Task: estimate the r2SCAN result for Zn replacing Ga (ZnGa) in ordered Ca₂AgIn₀.₅Ga₀.₅ (space group R3̄m) (1/4 substitution).
Answer: DOS within ~0.4 eV of EF 0.592 states/eV per atom

Task: estimate the r2SCAN result for MgPt₂Ga (space group I4/mmm).
Answer: DOS within ~0.4 eV of EF 0.238 states/eV per atom

Task: estimate the TASK result for La₈Si₅As (space group I4̄).
Answer: DOS within ~0.4 eV of EF 0.590 states/eV per atom

Task: estimate the LDA result for Ga₄Al₂N₃AsP₂ (space group R3).
Answer: DOS within ~0.4 eV of EF 0.084 states/eV per atom

Task: estimate the PBEsol result for Ag5Au3O8 (space group P-1) (remark: doubtful: it relaxed to a cell whose proportions differ from the given one's by over 8%).
Answer: DOS within ~0.4 eV of EF 0.333 states/eV per atom and formation energy referenced to the C2/c phases of AuO and AgO -12.13 meV/atom

Q: What does LDA give for Fe substituting for Nb in 2H-NbSe2 (space group P63/mmc) (1 in 8)?
A: The DOS within ~0.4 eV of EF is 0.567 states/eV per atom, the total spin moment ms of the cell is 0.002 μB and the maximum local spin moment is 0.001 μB.

Q: What does r2SCAN give for Br substituting for S in ZrPS (space group C2/m) (1 in 10)?
A: The DOS within ~0.4 eV of EF is 0.143 states/eV per atom.

Task: estimate the PBEsol result for a neutral vanadium vacancy defect (Va_V) (site 3 of 3) in TiNb₂V₃N₆ (space group P1) (36-atom supercell).
Answer: DOS within ~0.4 eV of EF 0.534 states/eV per atom, degree of spin polarisation around EF 0.57 %, total spin moment ms of the cell 0.528 μB and maximum local spin moment 0.251 μB

Q: What does TM give for a neutral Bi interstitial in Y4Bi3 (space group I-43d) (28-atom cell)?
A: The DOS within ~0.4 eV of EF is 0.799 states/eV per atom.

Task: estimate the LDA result for Cu replacing Co (CuCo) in UCo₂Ge₂ (space group I4/mmm) (1/10 substitution).
Answer: DOS within ~0.4 eV of EF 1.825 states/eV per atom, degree of spin polarisation around EF 49.61 %, total spin moment ms of the cell 12.15 μB and maximum local spin moment 1.478 μB

Task: estimate the r2SCAN+rVV10 result for a neutral Ni-on-Al antisite (next to 4 Al, 4 Nb and 4 Ni) in NbMoNi2Al4 (space group P-4m2) (32-atom cell).
Answer: DOS within ~0.4 eV of EF 0.761 states/eV per atom

Q: What does r2SCAN+SOC give for a neutral P vacancy defect (VP) in BaPd₄BiP₂ (space group P4/mmm) (32-atom supercell)?
A: The DOS within ~0.4 eV of EF is 0.592 states/eV per atom.